DFT results

formula & symmetry & case & theory & near-Fermi-level density of states (DOS, window half-width ≈ 0.2 eV) [states/eV per atom] \\
\hline
Ti2CN (10-10) & R-3m & 4.3 Å film & PW91 & 0.543 \\